| formula | system | functional | remark | lattice strain along a if the cell were freed [%] | lattice strain along b if the cell were freed [%] | lattice strain normal to a and b if the cell were freed [%] | ratio of linear lattice strain to dopant concentration, ε/N [Å^3] | theoretical strain-induced band-gap shift (dopant lattice strain only) [eV] |
|---|---|---|---|---|---|---|---|---|
| Al-doped β-Ga₂O₃ (C2/m, 8.33% of Ga sites substituted, 3.2×10²¹ cm⁻³) | periodic array of neutral dopants, site beside 6 O, at the undoped r2SCAN lattice, site symmetry m | DFT-r2SCAN | not checked against measurements; another form is close in energy, and other methods may prefer it | -0.402 | -0.445 | -0.297 | -1.20 | 0.090 |
| Si-doped β-Ga₂O₃ (C2/m, 4.17% of Ga sites substituted, 1.6×10²¹ cm⁻³) | periodic array of neutral dopants, site beside 4 O, at the undoped r2SCAN lattice, site symmetry m | DFT-r2SCAN | not checked against measurements | 0.449 | -0.078 | -0.041 | 0.69 | -0.026 |